Calculated properties

Compound, System, Theory, Remark, Result
LaF3(0001) facet, "ligand transfer F* + Zn(C2H5)2 → C2H5* + ZnF(C2H5), which hands C2H5 to a top La atom (originally bonded to 9 F), 1.33 nm² cell", r2SCAN+rVV10, not checked against measurements, "adsorption energy before reaction (negative if bound) -0.82 eV; reaction energy (from the separated reactants to the separated products) 1.77 eV; reaction energy (from the separated reactants to the adsorbed products, before desorption) 0.71 eV; desorption energy of the gaseous product 1.06 eV"
α-cristobalite SiO2(101) with a single-silanol surface concentration of 4.9 × 10¹⁴ cm⁻², "reaction O-Si(SiCl3)Cl2* + OH → O-Si(SiCl3)Cl(OH)* + Cl (ligand's substitution by a radical; following O-H* + Si2Cl6 → O-Si(SiCl3)Cl2* + HCl; the grafted Si is bonded to one O of the surface; SiCl3 = trichlorosilyl), 1.63 nm² cell", HSE06-D3(BJ)//r2SCAN+rVV10 with a CCSD(T) cluster correction, not checked against measurements, "adsorption energy before reaction (negative if bound) -0.02 eV; reaction energy (from the separated reactants to the separated products) -0.89 eV; reaction energy (from the separated reactants to the adsorbed products, before desorption) -0.94 eV; desorption energy of the gaseous product 0.06 eV"
H-terminated InN(0001)-(2×2) with N adatoms, "reaction Ga(CH3)3(g) + H* → Ga(CH3)2* + CH4(g) (exchange with a surface group; the molecule's C atom bonds to the surface group's H atom, and the rest of the molecule stays on the surface) at a surface N adatom, 1.30 nm² cell", rev-vdW-DF2//r2SCAN+rVV10, not checked against measurements, "adsorption energy before reaction (negative if bound) -0.51 eV; reaction energy (from the separated reactants to the separated products) -0.86 eV; reaction energy (from the separated reactants to the adsorbed products, before desorption) -1.05 eV; desorption energy of the gaseous product 0.19 eV"
Ge(100)-(2×1) with H-Ge-Ge-H surface dimers, "reaction Ge-H* + BCl3 → Ge-Cl* + BHCl2 (ligand's swap with surface hydrogen), 1.28 nm² cell", RPBE//r2SCAN+rVV10, not checked against measurements, "adsorption energy before reaction (negative if bound) 0.50 eV; reaction energy (from the separated reactants to the separated products) -0.06 eV; reaction energy (from the separated reactants to the adsorbed products, before desorption) 0.53 eV; desorption energy of the gaseous product -0.59 eV"
CoCl2(10-14) facet, "ligand transfer Cl* + H(Me2amd) → Me2amd* + HCl (Me2amd = N,N'-dimethylacetamidinate), which hands Me2amd to a top Co atom (originally bonded to 5 Cl), 1.49 nm² cell", HSE06-D3(BJ)//r2SCAN+rVV10, not checked against measurements, "adsorption energy before reaction (negative if bound) -1.42 eV; reaction energy (from the separated reactants to the adsorbed products, before desorption) 0.41 eV"
hydroxyl-covered (0001) face of hexagonal La2O3 with an areal density of 10.0 OH nm⁻², "reaction O-AlMe2* + H2O → O-AlMe(OH)* + CH4 (co-reactant's ligand exchange; following O-H* + AlMe3 → O-AlMe2* + CH4; the grafted Al is bonded to one O and one OH of the surface), 1.20 nm² cell", ωB97M-V//r2SCAN+rVV10, not checked against measurements, "adsorption energy before reaction (negative if bound) -0.96 eV; reaction energy (from the separated reactants to the separated products) -1.60 eV; reaction energy (from the separated reactants to the separated products, at the best site found) -1.92 eV; reaction energy (from the separated reactants to the adsorbed products, before desorption) -1.77 eV; desorption energy of the gaseous product 0.17 eV"
H/4H-SiC(0001) at a coverage of one H on every surface Si site, "etch step (*C)3Si• + HF(g) → (*C)3SiF + H(g) (the dangling bond taking F from HF), 0.98 nm² cell", HSE06-D3(BJ)//r2SCAN+rVV10 with a ωB97M-V cluster correction, not checked against measurements; on the hexagonally stacked one of this polytype's two terraces, adsorption energy before reaction (negative if bound) -0.12 eV; reaction energy (from the separated reactants to the separated products) -0.83 eV
HfF4 in amorphous form, "ligand transfer F* + Zn(CH3)2 → CH3* + ZnF(CH3), which hands CH3 to a top Hf atom (originally bonded to 6 F), 1.39 nm² cell", rev-vdW-DF2//r2SCAN+rVV10, not checked against measurements; one site of one small amorphous model, "adsorption energy before reaction (negative if bound) -0.36 eV; reaction energy (from the separated reactants to the separated products) 1.12 eV; reaction energy (from the separated reactants to the adsorbed products, before desorption) -0.33 eV; desorption energy of the gaseous product 1.45 eV"
otherwise H-covered Si(001)-2×1, "reaction Si(SiH3)4(g) → Si(SiH3)3* + SiH3* (dissociative adsorption) at the two atoms of one dimer (bare Si and bare Si), 2.36 nm² cell", RPBE//r2SCAN+rVV10, not checked against measurements, adsorption energy before reaction (negative if bound) 0.48 eV; reaction energy (from the separated reactants to the product) -1.24 eV
"hydroxylated bixbyite In2O3(111), with 3.4 bridging OH per nm²", "reaction O-InMe2* + H2O2 → O-InMe(OMe)* + H2O (oxidant's insertion; following O-H* + InMe3 → O-InMe2* + CH4; the grafted In is bonded to one O and one OH of the surface), 1.78 nm² cell", HSE06-D3(BJ)//r2SCAN+rVV10, not checked against measurements, "adsorption energy before reaction (negative if bound) -1.39 eV; reaction energy (from the separated reactants to the separated products, at the best site found) -3.28 eV"
hydroxylated wz-ZnO(10-10) surface bearing 3.0 terminal and 3.0 bridging OH plus 3.0 H2O per nm², "reaction O-H* + SiH(NMe2)3 → O-SiH(NMe2)2* + HNMe2 (first ligand exchange), 1.34 nm² cell", RPBE//r2SCAN+rVV10, not checked against measurements, "adsorption energy before reaction (negative if bound) 0.47 eV; reaction energy (from the separated reactants to the separated products) 0.23 eV; reaction energy (from the separated reactants to the separated products, at the best site found) -0.20 eV"
bare HfO2(-111) slab of the monoclinic polymorph, "reaction ZrCp(NMe2)3 → Zr(C5H5)(NMe2)2* + NMe2* (dissociative adsorption), 1.31 nm² cell", RPBE//r2SCAN+rVV10, not checked against measurements; a more strongly bound state lies off this path, adsorption energy before reaction (negative if bound) 1.25 eV
"NH2/NH-terminated β-Si3N4(10-10) (4.5 NH2/nm², 4.5 NH/nm²)", "etch step (*N)SiF3 + H2O(g) → *NH + SiF3(OH)(g) (H2O breaking the last Si-N back bond; once the site has reacted with 2 HF; the site also has a dative bond to *NH2), 1.32 nm² cell", RPBE//r2SCAN+rVV10, not checked against measurements, adsorption energy before reaction (negative if bound) -0.21 eV; reaction energy (from the separated reactants to the separated products) -0.71 eV
Si0.5Ge0.5(100)-(2×1) slab whose dimer atoms each carry one H, "reaction Si-H* + SiH2(NEt2)2 → Si-SiH2(NEt2)* + HNEt2 (ligand exchange on a hydrogen-ended surface), 1.22 nm² cell", r2SCAN+rVV10, not checked against measurements; one random arrangement of the alloy, adsorption energy before reaction (negative if bound) -0.62 eV; reaction energy (from the separated reactants to the separated products) 0.06 eV
hydroxylated α-Al2O3(0001) surface (15.3 bridging OH nm⁻²), "reaction O-H* + Cu(dmap)2 → O-Cu(dmap)* + Hdmap (first ligand exchange; dmap = 1-dimethylamino-2-propoxo), 1.37 nm² cell", rev-vdW-DF2//r2SCAN+rVV10, not checked against measurements, "adsorption energy before reaction (negative if bound) -1.45 eV; reaction energy (from the separated reactants to the separated products) 0.27 eV; reaction energy (from the separated reactants to the separated products, at the best site found) 0.04 eV; reaction energy (from the separated reactants to the adsorbed products, before desorption) -0.50 eV; desorption energy of the gaseous product 0.77 eV"
"hydroxylated anatase TiO2(001), with 4.7 terminal OH per nm²", "etch step *Ti + *OH + HCl(g) → *Ti-Cl + H2O(g) (HCl turning OH into H2O), 1.28 nm² cell", ωB97M-V//r2SCAN+rVV10, not checked against measurements, "adsorption energy before reaction (negative if bound) -0.38 eV; reaction energy (from the separated reactants to the separated products) 1.16 eV; reaction energy (from the separated reactants to the adsorbed products, before desorption) -0.47 eV"